compound & symmetry & system & method & result \\
\hline
ZrNbSi2Sb2 & P4mm, no. 99 & - & rev-vdW-DF2 & density of states within about 0.2 eV of the Fermi energy 0.298 states/eV per atom \\
AuAl & P2_13, no. 198 & - & rSCAN & density of states within about 0.2 eV of the Fermi energy 0.172 states/eV per atom \\
BaGaGeF & P4/nmm, no. 129 & - & HSE03 & density of states within about 0.2 eV of the Fermi energy 0.090 states/eV per atom \\
Ru4Al3Ge & P4/mmm, no. 123 & - & AM05 & density of states within about 0.2 eV of the Fermi energy 0.710 states/eV per atom \\
EuNiZnAl2 & I4mm & - & HSE06 & density of states within about 0.2 eV of the Fermi energy 0.517 states/eV per atom; spin polarization ratio near the Fermi energy 3.86 %; G_VRH 26.98 GPa; VRH Young's modulus 71.23 GPa; C11 94.68 GPa; C12 40.38 GPa \\
Cu3BiS4 & I-42m, no. 121 & - & r2SCAN & density of states within about 0.2 eV of the Fermi energy 0.610 states/eV per atom \\
TiMoS2Se2 & P-6m2, no. 187 & - & LDA & density of states within about 0.2 eV of the Fermi energy 0.424 states/eV per atom; G_VRH 30.33 GPa; VRH Young's modulus 77.71 GPa; C11 184.1 GPa; C12 53.50 GPa; C13 18.12 GPa \\
MoAlB4 & Immm, no. 71 & - & PBEsol & density of states within about 0.2 eV of the Fermi energy 0.304 states/eV per atom; G_VRH 165.6 GPa; VRH Young's modulus 408.6 GPa; directionally averaged bare plasma frequency 5.393 eV; orientation-averaged ρλ product 10.24 10⁻¹⁶ Ω m²; ν_VRH 0.233 \\
Mg3Au2Zn & P4/mmm, no. 123 & - & HSE06 & density of states within about 0.2 eV of the Fermi energy 0.216 states/eV per atom \\
Zn5InTe & P4/mmm, no. 123 & - & OFR2 & density of states within about 0.2 eV of the Fermi energy 0.313 states/eV per atom \\
ScTiCo4 & F-43m & - & PBEsol+SOC & density of states within about 0.2 eV of the Fermi energy 1.123 states/eV per atom \\
TaNi2Si2 & I4/mmm & - & WC & density of states within about 0.2 eV of the Fermi energy 0.482 states/eV per atom \\
HfIr & Pmma, no. 51 & - & LDA & density of states within about 0.2 eV of the Fermi energy 0.616 states/eV per atom; mean Fermi speed 5.658 10⁵ m/s \\
ScNi2Ge2 & I4/mmm & on the lattice of ScNi2Si2 & PBEsol & density of states within about 0.2 eV of the Fermi energy 0.694 states/eV per atom \\
Sn3SiGe4 & Amm2, no. 38 & +1% biaxial strain in the (100) plane & r2SCAN-L & density of states within about 0.2 eV of the Fermi energy 0.063 states/eV per atom \\
Ta2W3Ge & R-3m, no. 166 & - & r2SCAN+SOC & density of states within about 0.2 eV of the Fermi energy 0.158 states/eV per atom \\